Calculated properties

MgTiRh4Zn2 in P4/mmm, no. 123 / r2SCAN / highest mode slope: 3.3 cm-1/GPa / highest mode Gruneisen parameter: 1.85 / least Gruneisen parameter of modes from 50 cm-1: 1.2 / bulk modulus: 182 GPa
Ti3Se4 in P63/m, no. 176 / r2SCAN / highest mode slope: 5.2 cm-1/GPa / highest mode Gruneisen parameter: 0.99 / bulk modulus: 58 GPa
barium zinc fluoride in Cmc21, no. 36 / r2SCAN / highest mode slope: 11.0 cm-1/GPa / highest mode Gruneisen parameter: 1.31 / least Gruneisen parameter of modes from 50 cm-1: 0.07 / bulk modulus: 58 GPa
zinc diselenite in Pbcn, no. 60 / r2SCAN / highest mode slope: 3.0 cm-1/GPa / highest mode Gruneisen parameter: 0.23 / least Gruneisen parameter of modes from 50 cm-1: -2.1 / bulk modulus: 69 GPa